| crystal | space group | theory | superconducting T_c within the isotropic approximation to Eliashberg theory [K] |
|---|---|---|---|
| tetragonal H2LiPd2 | No. 139 | isotropic Eliashberg theory in PBEsol | 0.2 |
| rhombohedral CSc2Tl | No. 160 | isotropic Eliashberg theory in PBEsol | 0.4 |
| tetragonal BBeGa2Th | No. 107 | isotropic Eliashberg theory in PBEsol | 0.4 |
| tetragonal BaCuS2 | No. 129 | isotropic Eliashberg theory in PBEsol | 0.0 |
| half-Heusler MgPtSb | No. 216 | isotropic Eliashberg theory in PBEsol | 0.2 |
| hexagonal HgPdRa | No. 189 | isotropic Eliashberg theory in PBEsol | 0.2 |
| cubic Be2IrRu | No. 225 | isotropic Eliashberg theory in PBEsol | 4.1 |
| orthorhombic B4Mg3 | No. 71 | isotropic Eliashberg theory in PBEsol | 0.0 |
| cubic AuBa | No. 221 | isotropic Eliashberg theory in PBEsol | 0.6 |
| Sr2RhPtH6 | Fm-3m | isotropic Eliashberg theory in PBEsol | 0.0 |
| hexagonal AgAuRa | No. 187 | isotropic Eliashberg theory in PBEsol | 0.0 |
| L12 Rh3Th | - | isotropic Eliashberg theory in PBEsol | 0.0 |